DFT results

gaseous Ir(Me-amd)2, name: bis(N,N'-dimethylacetamidinato)iridium | ωB97M-V//ωB97X-D3(BJ) | Ir 5d weight in the hole orbital created by vertical ionization: 83 % | C 2p weight in the hole orbital created by vertical ionization: 13 % | hole-orbital RMS radius (vertical ionisation): 1.6 Å